1. scheelite-type strontium molybdate(VI): BSE on r2SCAN X-ray linear dichroism (XLD) at the oxygen K edge 0.86 Mb, BSE core-exciton binding energy of the first O K-edge peak 2.9 eV
2. K4Na2TeO6 (P21/c): BSE on r2SCAN X-ray linear dichroism (XLD) at the oxygen K edge 4.88 Mb, BSE core-exciton binding energy of the first O K-edge peak 1.9 eV
3. orthorhombic aluminum fluoride oxide (Pnma, No. 62): BSE on r2SCAN X-ray linear dichroism (XLD) at the oxygen K edge 1.04 Mb, BSE core-exciton binding energy of the first O K-edge peak 0.0 eV
4. olivine lithium magnesium orthophosphate: BSE on r2SCAN X-ray linear dichroism (XLD) at the oxygen K edge 1.68 Mb, BSE core-exciton binding energy of the first O K-edge peak 0.5 eV
5. monoclinic DyTiO3Cl (C2/m, No. 12): BSE on r2SCAN X-ray linear dichroism (XLD) at the oxygen K edge 2.14 Mb, BSE core-exciton binding energy of the first O K-edge peak 1.1 eV
6. trigonal barium borophosphate (P3_221, No. 154): BSE on r2SCAN X-ray linear dichroism (XLD) at the oxygen K edge 1.26 Mb, BSE core-exciton binding energy of the first O K-edge peak 0.7 eV
7. Sc3AlO6 (R-3): BSE on r2SCAN X-ray linear dichroism (XLD) at the oxygen K edge 1.43 Mb, BSE core-exciton binding energy of the first O K-edge peak 1.1 eV
8. tetragonal aluminium orthophosphate (I-4, No. 82): BSE on r2SCAN X-ray linear dichroism (XLD) at the oxygen K edge 0.48 Mb, BSE core-exciton binding energy of the first O K-edge peak 0.5 eV
9. monoclinic zirconium tungstate (C2/c, No. 15): BSE on r2SCAN X-ray linear dichroism (XLD) at the oxygen K edge 1.87 Mb, BSE core-exciton binding energy of the first O K-edge peak 1.3 eV
10. triclinic ZnHPO4·H2O (P-1, No. 2): BSE on r2SCAN X-ray linear dichroism (XLD) at the oxygen K edge 2.08 Mb, BSE core-exciton binding energy of the first O K-edge peak -1.5 eV
11. trigonal K2Pb2Ge2O7 (P-3, No. 147): BSE on r2SCAN X-ray linear dichroism (XLD) at the oxygen K edge 1.80 Mb, BSE core-exciton binding energy of the first O K-edge peak 0.3 eV
12. trigonal zinc perrhenate (P-3m1, No. 164): BSE on r2SCAN X-ray linear dichroism (XLD) at the oxygen K edge 1.61 Mb, BSE core-exciton binding energy of the first O K-edge peak 3.7 eV